First-principles data

| Formula | Space group | System | Functional | Remark | Result |
|---|---|---|---|---|---|
| Ta6RhNi | Pm-3 | - | WC | - | DOS within ~0.4 eV of EF 0.774 states/eV per atom |
| cubic Rb2CdNiF6 | Fm-3m | - | HSE06 | not the ground state | lattice parameter a 8.525 Å; mass density 4.890 g/cm^3; ⟨dNN⟩ 2.247 Å; average distance between Rb and its 12 nearest neighbours 3.016 Å |
| Pt2Cu | P3m1 | neutral Pt-on-Cu antisite (next to 3 Cu and 9 Pt), 36-atom cell, Pt-rich | r²SCAN+SOC | doubtful: it includes the strain energy of another functional's geometry | defect formation enthalpy ΔHf -0.1 eV |
| trigonal Mg2ZnO3 | P-3m1 | - | r²SCAN | - | lattice parameter a 2.989 Å; unit-cell edge length c 7.302 Å |